Simulation summary

Formula; Symmetry; System; Method; Remark; Result
orthorhombic TaYN2O; Pmc2_1; neutral vacancy on the O sublattice, 40-atom simulation cell, with respect to the elemental phases; HSE06 hybrid DFT; doubtful: it includes the strain energy of another functional's geometry; defect formation energy 5.41 eV
monoclinic TiHf2GeO8; P2/m; neutral Ti-on-Hf antisite, cell size N_atoms = 24; DD-RSH-CAM; -; "theoretical widest gap near the Fermi level 4.935 eV; theoretical gap between filled and empty levels 4.935 eV"
tetragonal Zn3SSe2; I-4m2; (100)-oriented surface, 3.9 Å thin film; HSE06 hybrid DFT; -; "mean distance to the nearest neighbour 2.324 Å; distance between the film's outermost nuclei 3.246 Å; shortest distance between two atoms 2.251 Å"
tetragonal Ni7Ge2Si; I4/mmm; (100)-oriented surface, 7.2 Å thin film; r2SCAN meta-GGA; -; "mean distance to the nearest neighbour 2.295 Å; distance between the film's outermost nuclei 6.483 Å; shortest distance between two atoms 2.221 Å"
rhombohedral GaZnAg2Ca4; R-3m; -; HSE06 hybrid DFT; -; theoretical band gap 0.00 eV
hexagonal ZnLaSi; P6_3/mmc; -; SevenNet-l3i5 (machine-learned potential); without LO-TO splitting; top optical phonon 263 cm⁻¹
AuIn; P63/mmc; -; r2SCAN meta-GGA; -; "density of states within about 0.2 eV of the Fermi level 0.403 states/eV per atom; mean Fermi velocity 10.80 10⁵ m/s"
Ta3Nb3AsP5; Cm; neutral P-on-Ta antisite (site 1 of 3), 36-atom cell; DFT (PBEsol); -; theoretical gap between filled and empty levels 0.000 eV
tetragonal Sn3In12Mg; P4/mmm; neutral vacancy on the In sublattice (site 1 of 5), cell size N_atoms = 32; r2SCAN meta-GGA; -; density of states within about 0.4 eV of the Fermi level 0.427 states/eV per atom
tetragonal RhY2Mg; P4/mmm; -; HSEsol; -; density of states within about 0.4 eV of the Fermi level 0.586 states/eV per atom
cubic BiNiAu; F-43m; Ag dopant on a Ni site, 1/8 substitution; HSE06 hybrid DFT; doubtful: it includes the strain energy of another functional's geometry; substitution energy 0.37 eV
YbNi2Si2; I4/mmm; -; HSE06 hybrid DFT; -; theoretical band gap 0.00 eV
tetragonal Sn4MnSe5; I4; -; MACE-MPA-0 (machine-learned potential); -; bulk modulus 42 GPa
D03 Fe3Ga; Fm-3m; Ni substituting for Fe (next to 8 Fe), 1 in 24; r2SCAN meta-GGA; -; "lattice constant a 5.792 Å; mean distance from the doped site to its 8 nearest neighbours 2.493 Å; change in volume per atom -0.147 %"
monoclinic SnGe4Si; Cm; (010)-oriented surface, H-passivated thin film, t = 4.1 Å; HSE12s; -; theoretical smallest direct gap 2.678 eV
Zn2SiO4-V; -; Ga dopant on a Zn site (site 2 of 3), 1/8 substitution; rev-vdW-DF2; doubtful: it includes the strain energy of another functional's geometry; substitution energy 1.20 eV